Simulation summary

Crystal	Symmetry	System	Theory	Remark	Result
gas-phase dissociation GeMe2(vinyl) → GeMe2 + C2H3	-	-	ωB97M-V//ωB97X-D3(BJ)	not checked against measurements; a structure keeps a stray imaginary mode	bond dissociation energy at 0 K 2.40 eV
gaseous Ru(OH)4⁻	-	quartet, anion of: tetrahydroxoruthenium	ωB97X-D3(BJ)	-	zero-point energy EZP 1.434 eV
the reaction MoO(OH)Br2* + H* → MoOBr2* + H2O* on Si-terminated hexagonal MoSi2(10-11)	-	-	rev-vdW-DF2	this method puts whole depositions too far uphill	reaction energy for separately adsorbed reactants and products 0.28 eV
Rh	Fm-3m	free-standing 0.67 nm thick (110) film, 5 atomic layers, 300 K, current along [1-10]	PBEsol + non-self-consistent spin-orbit coupling on rescaled r²SCAN geometries	not checked against measurements; functionals differ widely on its moments	width-normalized ballistic conductance at ΔEF = -0.2 eV 13.0 G₀/nm; width-normalized ballistic conductance at ΔEF = -0.1 eV 15.0 G₀/nm; width-normalized ballistic conductance at ΔEF = +0.1 eV 13.6 G₀/nm; width-normalized ballistic conductance at ΔEF = +0.2 eV 14.6 G₀/nm
gaseous TiCl2(NH2)	-	name: amidodichlorotitanium	ωB97M-V//ωB97X-D3(BJ)	not checked against measurements	first vertical ionization energy 8.49 eV; adiabatic ionization energy 8.26 eV; vertical electron affinity 0.84 eV; adiabatic EA 1.32 eV; first VDE of the corresponding monoanion 1.87 eV
SiO2/4H-SiC(11-20) structure after nitridation	-	C atom (bonded to 4 Si at 1.91 to 1.96 Å; 0.6 Å into the 4H-SiC from the interface) in a stack	r²SCAN ΔSCF on HSE06 geometries	atoms' shifts narrowly missed their lab check; one small model of the interface	ΔBE(C 1s) vs. the 4H-SiC interior mean 0.77 eV
Σ3 [1-10] asymmetric tilt grain boundary with (7 7 -11)/(-5 -5 13) boundary planes in fcc Cu	-	-	r²SCAN	not checked against measurements; a lower structure may exist	interfacial work of separation 2.93 J m⁻²
dipolar dissociation (DD) channel e⁻ + InBr3(CO) → Br⁻ + [InBr2(CO)]⁺ + e⁻ (gas phase)	-	-	B2GP-PLYP-D3(BJ)//ωB97X-D3(BJ)	not checked against measurements	thermochemical threshold at 0 K 7.46 eV
surface reaction Nb(CO)3_ads → Nb(CO)2_ads + CO_ads on NbSi2(10-12), Si termination	-	-	harmonic transition-state theory on r²SCAN+rVV10//rev-vdW-DF2	the same calculation in rev-vdW-DF2 missed its lab check on barriers	log10 kf(200 °C) in s⁻¹ 9.2; log10 kf(300 °C) in s⁻¹ 9.8; log10 kf(400 °C) in s⁻¹ 10.2; common logarithm of the rate constant of the back reaction in s⁻¹ per site, at 300 °C and unit coverages 9.3
non-polar orthorhombic (Pbcn) HfO2 with La on 6.25% of the cation sites and Mo on 3.12% of the cation sites	-	stress-free, one quasi-random Hf29La2MoO64 cell	HSE06 on r²SCAN+rVV10 geometries	not checked against measurements	theoretical band gap (counting any defect levels) 3.62 eV
amorphous SiO2 (low density)	-	one NH3 molecule, most favorable site in one cell, center to nearest glass atom 2.32 Å before insertion, shortest contact after insertion 1.94 Å for H–O	r²SCAN on r²SCAN+rVV10 geometries	not checked against measurements; the glass is a bond-switching model	solution energy (relative to the free gas, negative if bound) -0.48 eV
freestanding 1T-HfS2 monolayer with one Sb adatom	-	-	HSE06	such sites, shapes and spins missed their lab check	net spin magnetic moment (q = -1) 0.0 Bohr magnetons; shortest Sb–S interatomic distance at charge -1 2.42 Å; height of antimony above the surface atomic plane of the 2D layer (charge state -1) 1.35 Å; q_Bader(Sb), charge state -1 0.06 e